{"formula": "Na16W5Mo3O32", "sg": "P-43m", "case": "interstitial Na", "xc": "r2SCAN", "binding energy of one added Na atom [eV]": -1.97, "voltage for one added Na atom [V]": -1.97, "volume that one added Na atom takes up [Å³]": 20.9, "change of the cell's net moment with one Na atom added [μB]": 1, "voltage at which the first Na enters [V]": -1.97}